DFT results

β-Si3N4, zirconium atom occupying a silicon lattice site (ZrSi) by DD-RSH-CAM (remark: this charge state isn't settled) => nearest-neighbour distance d_NN of Zr (neighbour: N), charge -2 2.01 Å, off-center displacement of Zr (charge state -2) 0.34 Å, nearest-neighbour distance d_NN of Zr (neighbour: N), charge -4 1.90 Å, off-center displacement of Zr (charge state -4) 0.59 Å
ordered Ga0.125Al0.875N in Cm, monoclinic, zirconium atom occupying an aluminum lattice site (ZrAl), ordered-alloy cell, site 4b, N coordination number 4, mean interatomic distance to these N atoms 1.89 Å by DD-RSH-CAM => nearest-neighbour distance d_NN of Zr (neighbour: N), charge +1 2.02 Å, off-center displacement of Zr (charge state +1) 0.07 Å, nearest-neighbour distance d_NN of Zr (neighbour: N), charge 0 2.03 Å, off-center displacement of Zr (charge state 0) 0.24 Å, nearest-neighbour distance d_NN of Zr (neighbour: N), charge -1 2.14 Å, off-center displacement of Zr (charge state -1) 0.37 Å
ordered Sc0.125Al0.875N in Cm, monoclinic, zirconium atom occupying a scandium lattice site (ZrSc), ordered alloy by DD-RSH-CAM => nearest-neighbour distance d_NN of Zr (neighbour: N), charge +1 2.01 Å, off-center displacement of Zr (charge state +1) 0.02 Å, nearest-neighbour distance d_NN of Zr (neighbour: N), charge 0 2.04 Å, off-center displacement of Zr (charge state 0) 0.17 Å, nearest-neighbour distance d_NN of Zr (neighbour: N), charge -1 2.11 Å, off-center displacement of Zr (charge state -1) 0.32 Å
YAl3N4 in Cm, Zr on Y's site, an ordered alloy by DD-RSH-CAM => nearest-neighbour distance d_NN of Zr (neighbour: N), charge +1 1.99 Å, off-center displacement of Zr (charge state +1) 0.01 Å